crystal, space group, system, theory, remark, E_vac − EF [eV]
Ti6Al2O, -, "(0001) film, about 9 Å thick (on the ordered crystal's own axes)", r2SCAN meta-GGA, -, 4.55
Th2NSbO, -, "slab model of the (100) surface, thickness ~10 Å, Zr replacing the outermost Th atoms", r2SCAN meta-GGA, -, 3.48
(10-10) Al2Fe3Si surface, P6_3/mmc, film 12.4 angstroms in thickness, DFT (PBEsol), -, 4.52
(100) ZrCo2Ge2 surface, I4/mmm, film 5.7 angstroms in thickness, HISS+SOC, "doubtful: the cells may be in different spin or electronic states, so their differences needn't come from the stated change", 4.54
Sr2TcO4, I4/mmm, "(001) surface, 12.8 Å film", DFT-LDA, -, 2.33
PtB, -, "(11-20) film, about 9 Å thick", r2SCAN meta-GGA, -, 5.10
LaAsP, P21/c, "(110) surface, 10.1 Å film", r2SCAN meta-GGA, -, 3.59
(001) CrMo surface, Fd-3m, film 12.0 angstroms in thickness, WC, doubtful, 3.46
(10-10) Ni3Ta surface, P6_3/mmc, film 8.8 angstroms in thickness, HSE06 hybrid DFT, -, 4.63
ZrNb2C2, -, "(100) film, about 10 Å thick (on the ordered crystal's own axes), with B for the outermost C", DFT (PBEsol), -, 4.08
La6GaSn2, -, "(10-10) film, about 7 Å thick (on the ordered crystal's own axes), with Ce for the outermost La", r2SCAN meta-GGA, doubtful, 2.75
(100) SnCuAg2Se4 surface, I-4, film 5.9 angstroms in thickness, GAM, -, 4.94